First-principles data

Q: What does DFT (PBEsol) give for TaZrTi2N4 (Pmm2)?
A: The lowest optical-branch frequency at the BZ center (negative for an imaginary mode) is 168.1 cm^-1, the electron-phonon coupling constant λ is 0.451 and the 300 K electron mean free path is 5.457 nm.

Task: estimate the PET-OMAD-S (machine-learned potential) result for YScAlN3 (P3m1, #156) (remark: without LO-TO splitting).
Answer: highest optical phonon frequency at Γ 676 cm^-1